Computed values

Q: What does PBEsol give for Sc₂Co₃Pt (R3̄m)?
A: The unit cell dimension a is 4.798 angstrom and the lattice parameter c is 12.69 angstrom.

Task: estimate the HSE06 result for Ga₃As₂Sb (Cmc2₁).
Answer: unit cell dimension a 4.118 angstrom, lattice parameter b 21.38 angstrom, lattice parameter c 6.774 angstrom, ρ_calc 5.356 g cm⁻³, mean NN distance 2.490 angstrom and shortest interatomic distance 2.463 angstrom